DFT results

orthorhombic As2TeS2 (#62)
functional: r²SCAN+rVV10
density: 4.65 g/cm³
energy above competing phases: 95 meV/atom
cohesive energy: 2.99 eV/atom